| crystal | symmetry | system | method | remark | result |
|---|---|---|---|---|---|
| ZB GaAs | - | defect pair of an interstitial H atom and Ga on the As site, energetically preferred configuration in each charge state | HSE06 | the spin is unsure | donor level (+/0) above Ev 0.21 eV; pressure coefficient of ε(+1/0) − EV -24 meV/GPa; pressure derivative of the (+1/0) level depth below the conduction-band minimum 142 meV/GPa |
| Ta(CH3)3Cl2* → Ta(CH3)2Cl2* + CH3* on Si-terminated TaSi2(10-12) with 11.8 preadsorbed Si atoms/nm² | - | supercell area of 1.53 nm² | harmonic transition-state theory on RPBE//rev-vdW-DF2 | the surface itself rearranges; no saddle, as the path falls straight to the products; may be too fast, as any rise to the separated fragments isn't counted; further bonds break past the saddle | log₁₀ of the surface reaction probability per collision from the gas phase at 300 °C -14.0 |
| [Sr(C6H5O2)(H2O)7]⁺ dissolved in water | - | square antiprismatic, singlet, ligand bound by 1 phenolic O, protonated at phenolic O; ligand, in any protonation state: catecholate | ωB97M-V/SMD//B3LYP-D4 with 12 explicit outer waters | - | total IAO charge on the outer water molecules 0.14 e |
| monoclinic Ga2O3 | - | defect pair of an interstitial H atom and a C-for-O substitution, O site type: 3 × Ga at mean 1.91 Å, spin polarization 0 μB at q = +3 and 1 μB at q = +2, metastable minimum used for q = +3 | r2SCAN | it has rearranged away from the named sites; one charge is never the lowest (negative U); one vibration describes it poorly; the host also self-traps holes; from an extrapolated curve; such barriers missed their lab check, and real ones can be far lower | Marcus barrier for hole capture in charge state +2 0.09 eV |
| N(CH3)2 on Ru/Si-terminated CsCl-type RuSi(110) precovered with 14.4 Si atoms per square nanometre | - | supercell area of 0.97 nm² | r2SCAN+rVV10//rev-vdW-DF2 | the same calculation in rev-vdW-DF2 missed its lab check on clean surfaces; the surface itself rearranges | formation energy referenced to gas-phase CH4, NH3 and H2 1.28 eV; weakening of adsorption relative to the clean surface (positive if weaker) -0.43 eV |
| wurtzite AlN | P63mc | Li on Al's site next to Zn on Al's site, charge -1, spin 1, about Cs symmetry, nucleus: N with 2 Al at 1.86 Å, 1 Zn at 1.98 Å and 1 Li at 2.15 Å, 3.49 Å from the atom with the most spin | HSE06 | - | p-projected spin magnetization within the atom's PAW sphere 0.490 electrons |
| Sc_Ti at the 180° (100) domain wall in tetragonal BaTiO3 | - | coherently strained on SrTiO3, defect in the -1 charge state at (0.5, 0.5, 0.5) of the non-polar reference cell, areal defect density on the wall 1/65 Å⁻², flat-wall migration | r2SCAN on r2SCAN+rVV10 geometries | not checked against measurements | intrinsic domain-wall motion barrier (no defect) for the same wall area 0.337 eV |
| adsorbed Ru(chd)(CO)3 → adsorbed Ru(cyclo[CH2CHCHCHCHCH])(CO)3 + adsorbed H on Ru(0001) pre-covered by CO at 3.8 nm⁻² | - | 1.59 nm² cell, chd: 1,3-cyclohexadiene | harmonic transition-state theory on r2SCAN+rVV10//rev-vdW-DF2 | the same calculation in rev-vdW-DF2 missed its lab check on clean surfaces' barriers; may be too fast, as any rise to the separated fragments isn't counted | log10(k1/s⁻¹), forward step, T = 200 °C 3.4; log10(k1/s⁻¹), forward step, T = 300 °C 5.3; log10(k1/s⁻¹), forward step, T = 400 °C 6.6; log10 of the reactive sticking coefficient at 300 °C, neglecting site blocking by the layer 0.0 |